Simulation summary

C20H18Br4Cl2I2N2O2 (space group P-1)
functional: r2SCAN+rVV10
carbon 2p occupation number per atom: 2.5
VBM-referenced center of mass of the occupied C 2p partial DOS: -5.62 eV
hydrogen 1s occupation number per atom: 0.6
VBM-referenced center of mass of the occupied H 1s partial DOS: -5.87 eV
oxygen 2p occupation number per atom: 4.5
VBM-referenced center of mass of the occupied O 2p partial DOS: -4.09 eV

CoTh2I2 (space group C2/m)
functional: r2SCAN+rVV10
calculated electronic band gap: 0.00 eV